{"formula": "silicon", "sg": "Fd-3m, no. 227", "case": "interstitial boron atom at a 90° Shockley partial dislocation, Burgers vector 1/6⟨112⟩, line along ⟨110⟩, glide plane (111), core structure: glide set, with the single-period reconstruction, one defect per 15.4 Å of line", "xc": "r²SCAN", "remark": "not checked against measurements", "transition level above the bulk valence band (0/-1, at the core) [eV]": 0.41, "transition level above the bulk valence band (+1/-1, in the bulk) [eV]": 0.64}
{"formula": "aluminum nitride", "sg": "P63mc, no. 186", "case": "gallium on the aluminum sublattice at a threading mixed dislocation with b = 1/3⟨11-23⟩, slip vector 1/3⟨11-23⟩, slip plane (1-100), line sense [0001], minimum-energy core found, single defect in a cell 10.0 Å long along the line", "xc": "r²SCAN", "remark": "not checked against measurements", "transition level above the bulk valence band (0/-2, at the core) [eV]": 2.85}
{"formula": "gallium nitride", "sg": "P63mc, no. 186", "case": "magnesium on the gallium sublattice at a threading mixed dislocation with b = 1/3⟨11-23⟩, slip vector 1/3⟨11-23⟩, slip plane (1-100), line sense [0001], minimum-energy core found, single defect in a cell 10.4 Å long along the line", "xc": "r²SCAN", "remark": "not checked against measurements", "transition level above the bulk valence band (+1/-1, at the core) [eV]": 0.79, "transition level above the bulk valence band (0/-1, in the bulk) [eV]": 0.07}
{"formula": "gallium arsenide", "sg": "F-43m, no. 216", "case": "V_As at the As core of the 90° Shockley partial dislocation, Burgers vector 1/6⟨112⟩, line along ⟨110⟩, glide plane (111), core structure: glide set, with the double-period reconstruction, one defect per 16.0 Å of line", "xc": "HSE06 on r2SCAN geometries", "remark": "not checked against measurements; includes the potential of a charged line, which depends on the cell; a neighbour fills the vacancy at the core or in the bulk", "transition level above the bulk valence band (-1/-3, at the core) [eV]": 0.84}
{"formula": "carbon", "sg": "Fd-3m, no. 227", "case": "C vacancy at the 60° perfect dislocation, Burgers vector 1/2⟨110⟩, line along ⟨110⟩, glide plane (111), core structure: glide set, with a 5/7 ring and its core atoms paired along the line, one defect per 10.1 Å of line", "xc": "r²SCAN", "remark": "not checked against measurements", "transition level above the bulk valence band (0/-1, at the core) [eV]": 2.88, "transition level above the bulk valence band (+1/0, in the bulk) [eV]": 0.39, "transition level above the bulk valence band (0/-1, in the bulk) [eV]": 1.81, "transition level above the bulk valence band (-1/-2, in the bulk) [eV]": 4.19}
{"formula": "silicon carbide", "sg": "P63mc, no. 186", "case": "carbon vacancy in the carbon core of the 30° basal Shockley partial dislocation, 4H polytype, Burgers vector 1/3⟨1-100⟩, line along ⟨11-20⟩, glide plane (0001), core structure: glide set, with its core atoms paired along the line, one defect per 12.3 Å of line", "xc": "r²SCAN", "remark": "not checked against measurements", "transition level above the bulk valence band (+1/0, at the core) [eV]": 0.90, "transition level above the bulk valence band (+2/+1, in the bulk) [eV]": 1.23, "transition level above the bulk valence band (+1/0, in the bulk) [eV]": 1.44, "transition level above the bulk valence band (0/-1, in the bulk) [eV]": 2.24, "transition level above the bulk valence band (-1/-2, in the bulk) [eV]": 2.36}